r²SCAN+rVV10 predicts that the etch step (*Si)(*SiH)2SiI + HI(g) → (*SiH)2SiI2 + *SiH (HI breaking the Si-Si back bond) on H-covered Si(110) with one adatom bound to each topmost Si (cell area 1.25 nm²) (remark: this method missed its lab check on barriers) has a barrier height ΔE‡ above the adsorbed pre-reaction complex of 2.52 eV, a barrier height relative to the separated reactants of 2.32 eV, a backward barrier of 2.62 eV and an Ea,overall (largest value of later-state energy minus earlier-state energy) of 2.52 eV.
HSE06-D3(BJ)//r²SCAN+rVV10 gives the ligand transfer F* + AlCl3 → Cl* + AlFCl2, which hands Cl to a top La atom (originally bonded to 9 F) on LaF3(0001) (1.33 nm² supercell) (remark: r2SCAN+rVV10 missed its lab check on barriers; a higher saddle may lie on the way; a lower path may exist) a barrier height measured from the adsorbed state of 0.88 eV, a TS energy relative to separated reactants of -1.54 eV, a backward barrier from the adsorbed product state of 1.52 eV and an Ea,overall (largest rise from any state to a later one, incl. desorption) of 2.60 eV.